Calculated properties

Formula	Symmetry	Functional	Result
Ac1 La2 Sb3	Immm, no. 71	DFT-HSE06	calculated energy band gap 0.00 eV
Br5 Cd1 Ga1	C2/c, no. 15	r2SCAN+rVV10	hole mass 15° off the c-axis 2.4 mₑ; effective hole mass along a direction tilted 15° from the normal to the b–c plane 5.0 mₑ; hole mass along the b-axis 5.7 mₑ
Ba3MnU2S9	P-3m1	r2SCAN+rVV10	total magnetic moment per atom 0.00 μB/atom
Ag1 Au2 In3 Y3	P-62m, no. 189	DFT-r2SCAN	Fermi-level density of states 0.33 per eV per atom
Al1 Fe2	Cmcm, no. 63	DFT-r2SCAN	elastic modulus c44 42.4 GPa; elastic modulus c55 126 GPa; elastic modulus c66 127 GPa
F5 Fe1 Mo1	C2/c, no. 15	r2SCAN+U	E above hull 61 meV/atom; crystallographic density D_x 4.05 g cm⁻³
Ba2Au4SnBi3	P-4m2	r2SCAN+rVV10	mean atoms-in-molecules (AIM) basin volume for Ba 28.2 Å3; mean atoms-in-molecules (AIM) basin volume for Au 27.8 Å3; mean atoms-in-molecules (AIM) basin volume for Sn 26.2 Å3; mean atoms-in-molecules (AIM) basin volume for Bi 28.4 Å3
C8H20Cl2CoN4O4	P-1, no. 2	r2SCAN+rVV10	hole mass 22° off the c-axis 35 mₑ
P1 Ru2 Zn2	P4/mbm, no. 127	DFT-r2SCAN	imaginary dielectric function ε_2 (interband only) at 3 eV 14; imaginary dielectric function ε_2 (interband only) at 5 eV 10
H5 La1 Pt1	C2/c, no. 15	DFT-r2SCAN	mean atoms-in-molecules (AIM) charge on La 1.93 e; mean atoms-in-molecules (AIM) charge on Pt -0.35 e; mean atoms-in-molecules (AIM) charge on H -0.32 e
Al10 Ir2 Sr1	Cmcm, no. 63	DFT-r2SCAN	electric field gradient V_zz at Sr -0.80 ×10²¹ V/m²; electric field gradient asymmetry η at the strontium nucleus 0.99; magnitude of e²qQ/h at the Sr site 5.91 MHz; highest Sr NQR frequency 0.902 MHz
Mn3 V2 Zr1	P4/mmm, no. 123	DFT-r2SCAN	magnitude of e²qQ/h at the V site 1.08 MHz; highest V NQR frequency 0.232 MHz